Computed values

L12 Fe3Ga by r2SCAN+rVV10 -> total magnetic moment per atom 1.8 μB/atom
ordered Ga0.75Al0.25N (space group Fmm2, no. 42), In on the Al site, 1-in-4 replacement by r2SCAN+D3(BJ) -> calculated largest gap near EF 2.323 eV, calculated HOMO-LUMO energy gap ΔEHL 2.323 eV [experiment: Ga0.75Al0.25N (alloy, amorphous): optical gap = 4.1 eV (film, from transmission cutoff near 300 nm, UV-visible transmission)]
HfNb6Mo2(001) (space group C2/m, no. 12), t_film = 9.3 Å by HISS -> DOS near EF (about ±0.2 eV) 0.644 states/eV per atom
ScGeBiTe4 (space group R3m, no. 160), sheet, 1 monolayer by r2SCAN+rVV10 -> CBM effective mass 0.51 m_0
Pt8PdCu2(100) (space group C2/m, no. 12), t_film = 13.4 Å by r2SCAN+rVV10 -> calculated Eg 0.0 eV
Ti2NbMo3 (space group C2), Hf substituting for Mo (next to 6 Mo, 4 Nb and 4 Ti), 1 in 12 by BEEF-vdW (remark: doubtful: it includes the strain energy of another functional's geometry) -> substitutional energy 0.6 eV
AgHS (space group Aem2, no. 39) by rVV10 -> CBM effective mass 0.56 m_0
NaTl2BiI6 (space group R3), Pb substituting for Tl (site 1 of 2), 25% Pb by AM05 -> total spin moment per cell 1 μB, maximum local spin moment 0.399 μB